First-principles data

PBE+D3(BJ) gives a sheet of HfTe2 [P-3m1] (4 layers) a workfunction of 4.8 eV.
DFT (r2SCAN) predicts that the (100) surface of CoCu [C2/m] (16.2 Å film) has a workfunction of 4.9 eV.
DFT (PBEsol) gives a (110)-oriented surface of CsCl-type ruthenium monosilicide (10.4 Å film) a workfunction of 5.0 eV.
DFT (PBEsol) gives a (100)-oriented surface of LaIrSi3 [I4mm] (8.5 Å film) a workfunction of 4.1 eV.
DFT (PBE) gives As on the Te site (site 1 of 3) in a sheet of Hf2ZrSe3Te3 (16.7% As) a workfunction of 5.2 eV.
DFT (PBEsol) predicts that a (11-20)-oriented surface of trigonal dititanium carbide [R-3m] (7.7 Å film) has a workfunction of 2.6 eV.
WC gives a (100)-oriented surface of NbMo [Cmmm] (6.5 Å film) a workfunction of 3.8 eV.
AM05 predicts that a (110)-oriented surface of TaMo2 [Fmmm] (6.6 Å film) has a workfunction of 3.4 eV.
DFT-LDA predicts that a (11-20)-oriented surface of Ti2VCN2 [P3m1] (7.4 Å film) has a workfunction of 3.8 eV.
DFT (r2SCAN) predicts that a (010) film of Zr3RuW2Si3 (about 12 Å thick ({10-10} on the underlying hexagonal axes), with C for the outermost Si) has a workfunction of 3.5 eV.
DFT (PBEsol) gives the (11-20) surface of AgAuIn2O4 [P-6m2] (8.2 Å film) a workfunction of 4.6 eV.
DFT (PBEsol) gives a (101)-oriented surface of CoNiSi4 [P4/mmm] (6.2 Å film) a workfunction of 5.1 eV.